Calculated properties

Q: What does MACE-MPA-0 (machine-learned potential) give for Cd1 Mg1 O6 Sn2 in R3?
A: The isotropic shear modulus μ (Hill approximation) is 56.48 GPa, the isotropic Young's modulus in the Voigt–Reuss–Hill (VRH) scheme is 148.6 GPa, the C11 is 258.5 GPa, the C12 is 120.7 GPa, the C13 is 75.40 GPa and the C33 is 181.8 GPa.

Task: estimate the MACE-MPA-0+D3(BJ) (machine-learned potential) result for Mg1 O8 P2 Si1 in Amm2.
Answer: isotropic shear modulus μ (Hill approximation) 72.73 GPa, isotropic Young's modulus in the Voigt–Reuss–Hill (VRH) scheme 171.5 GPa, isotropic Poisson ratio (VRH) 0.179, longitudinal sound velocity v_l (polycrystalline) 7.532 km s⁻¹, speed of sound (shear waves, polycrystal) 4.709 km s⁻¹ and θ_D^el 711.5 K